Q: What does GGA-PBEsol give for BaSrCa2Li [P4/mmm]?
A: The volume is 45 Å³/atom.

Task: estimate the PBEsol+SOC result for RhIr2 [P-3m1].
Answer: density of states within about 0.2 eV of the Fermi level 1.019 states/eV per atom

Task: estimate the PET-MAD-S 1.6 (machine-learned potential) result for NaIn2GaI4 [P2/m].
Answer: shear modulus (Hill average) 6.59 GPa, Young's modulus (Hill average) 17.42 GPa, Poisson's ratio (Hill average) 0.322, longitudinal speed of sound in a polycrystal 2.357 km/s, transverse speed of sound in a polycrystal 1.207 km/s and elastic Debye temperature 119.6 K

Task: estimate the r²SCAN result for GaTaO4 [Cmmm] (+3% uniaxial strain along [010]).
Answer: volume 11 Å³/atom

Task: estimate the MACE-MPA-0 (machine-learned potential) result for Cu3UO4 [I4/mmm] (remark: doubtful: it relaxed to a cell whose proportions differ from the given one's by over 8%).
Answer: energy of formation -1.5 eV/atom

Q: What does PET-OMAD-S (machine-learned potential) give for PtAg [P-6m2] (remark: without LO-TO splitting)?
A: The top optical phonon is 180 cm-1.

Task: estimate the rVV10 result for Ti2SSe3 [Pm] (+3% uniaxial strain along [100]).
Answer: longest distance from Se to its first shell of neighbours 2.606 Å and mean transverse strain -0.276 %

Task: estimate the GGA-PBEsol result for Cs2RbBr3 [P-3m1].
Answer: volume 44 Å³/atom

Task: estimate the HISS+SOC result for KTaF6 [P4_2/mcm].
Answer: theoretical smallest direct gap 9.623 eV

Q: What does r²SCAN give for VPt5 [Cmmm] (remark: without LO-TO splitting)?
A: The top optical phonon is 220 cm-1.

Task: estimate the r²SCAN result for Zn2SnSiN4 [I-4].
Answer: volume 12 Å³/atom

Q: What does PET-OMat-S (machine-learned potential) give for La4Ag3Zn [P4/mmm] (at 8 GPa)?
A: The volume is 24 Å³/atom.

Task: estimate the PET-MAD-S 1.6 (machine-learned potential) result for MgIrZn [Amm2].
Answer: bulk modulus 126 GPa

Q: What does r2SCAN+SOC give for MgYZn4 [Immm]?
A: The energy of formation is -0.3 eV/atom.

Task: estimate the r2SCAN+SOC result for HfTaNb4N6 [P-6m2].
Answer: volume 11 Å³/atom

Task: estimate the HSE06+BSE result for LaYO4 [Cm] (lattice fixed to that of LuYO4) (remark: doubtful).
Answer: binding energy of the lowest direct exciton 1.554 eV, energy of the lowest bright exciton 4.325 eV and refractive index at 589 nm with excitons 2.096

Task: estimate the HSE result for TiAuIn2 [P4/mmm] (-2.4% [001] uniaxial strain) (remark: without LO-TO splitting).
Answer: top optical phonon 235 cm-1

Task: estimate the r²SCAN result for Mn2Ni3Cu [P4/mmm].
Answer: net moment 0.0 μB/atom

Task: estimate the GGA-PBEsol result for ordered RbMgP0.5As0.5 [P4mm].
Answer: elastic Debye temperature 258.4 K

Task: estimate the HSE result for quaternary Heusler MnCoNiSn (biaxial ε∥ = +0.5%, (001) plane).
Answer: theoretical band gap 0.0 eV

Task: estimate the PET-OMat-S (machine-learned potential) result for SnPb3STeSe2 [Pmm2] (remark: without LO-TO splitting).
Answer: top optical phonon 174 cm-1

Task: estimate the HSE result for ordered AgScS0.5Se1.5 [C2].
Answer: volume 27 Å³/atom

Q: What does r²SCAN give for BeZn3Te4 [P-43m] (under biaxial strain of +3% in the (001) plane, other dimensions fixed)?
A: The energy relative to the unstrained cell is 16.55 meV/atom and the mean in-plane stress, positive in tension is 3.064 GPa.

Task: estimate the DFT-LDA result for Ga2GeSe [I-42d] (P = 4 GPa).
Answer: volume 22 Å³/atom